Computed values

Q: What does MACE-MPA-0 (machine-learned potential) give for the (0001) surface of Sc2O3 (R-3c) (9.4 Å film)?
A: The surface energy per unit area is 1.34 J m-2.

Task: estimate the DFT (PBEsol) result for a (110)-oriented chalcopyrite MgSiN2 surface (8.1 Å thick film).
Answer: surface energy per unit area 2.22 J m-2

Task: estimate the PBE+D3(BJ) result for the (100) surface of BaCdPF (P4/nmm) (13.1 Å film) (remark: doubtful: it includes the strain energy of another functional's geometry).
Answer: surface energy per unit area 0.87 J m-2

Q: What does RPBE give for the (100) surface of SiO2 (Pna21) (5.1 Å film) (remark: doubtful: it includes the strain energy of another functional's geometry)?
A: The surface energy per unit area is 0.63 J m-2.
When SiO2 (phase not stated) is measured, the mean surface energy is 0.3 J/m².

Task: estimate the r2SCAN+D3(BJ)-ATM result for a (10-10)-oriented intermetallic Pd3CuSn4 surface (No. 164) (7.1 Å thick film).
Answer: surface energy per unit area 1.18 J m-2

Task: estimate the DFT (PBEsol) result for a (100)-oriented Hf4CN surface (No. 65) (15.0 Å thick film).
Answer: surface energy per unit area 2.60 J m-2

Q: What does r2SCAN meta-GGA give for the (10-10) surface of NiAs-type MgTe (P63/mmc) (14.5 Å film)?
A: The surface energy per unit area is 0.48 J m-2.

Task: estimate the vdW-DF result for a (100) slab of hafnium nickel silicide HfNiSi2 (No. 31) (3.8 Å thick film) (remark: doubtful: it includes the strain energy of another functional's geometry).
Answer: surface energy per unit area 1.27 J m-2

Q: What does DFT (PBE) give for a (110)-oriented face-centered cubic Ir surface (5.5 Å thick film)?
A: The surface energy per unit area is 2.98 J m-2.

Task: estimate the DFT (PBEsol) result for a (11-20)-oriented InBP2 surface (No. 156) (7.2 Å thick film).
Answer: surface energy per unit area 0.16 J m-2

Task: estimate the DFT (PBEsol) result for the (110) surface of TiHfCN (P4/mmm) (6.7 Å film) (remark: doubtful: it includes the strain energy of another functional's geometry).
Answer: surface energy per unit area 1.87 J m-2

Q: What does DFT (PBEsol) give for a (110)-oriented intermetallic MnZn surface (No. 221) (6.2 Å thick film)?
A: The surface energy per unit area is 1.90 J m-2.

Task: estimate the LAK result for a (100) slab of hafnium oxide HfO2 (No. 137) (8.9 Å thick film) (remark: doubtful: it includes the strain energy of another functional's geometry).
Answer: surface energy per unit area 1.75 J m-2

Q: What does BLYP give for the (110) surface of MnFe (P4/mmm) (8.6 Å film) (remark: doubtful: it includes the strain energy of another functional's geometry)?
A: The surface energy per unit area is 2.56 J m-2.

Q: What does DFT (PBEsol) give for the (001) surface of RuNiSi2 (P21) (9.1 Å film)?
A: The surface energy per unit area is 2.14 J m-2.

Task: estimate the PBEsol+D3(BJ) result for a (100)-oriented rutile GeO2 surface (No. 136) (6.7 Å thick film) (remark: doubtful: it includes the strain energy of another functional's geometry).
Answer: surface energy per unit area 1.42 J m-2